cubic double perovskite AlO₆SbSr₂ by r²SCAN => energy of formation -2.79 eV/atom
raspite (PbWO4) (P21/c) by r²SCAN+rVV10 => energy of formation -2.11 eV/atom; vs observed: PbWO4 (I41/a): formation enthalpy -1121 kJ/mol (298 K)
GaIrO₆Sr₂ (#12) by r²SCAN => energy of formation -2.14 eV/atom
MnSe₈Ta₃ (#44) by r²SCAN+rVV10 => energy of formation -0.83 eV/atom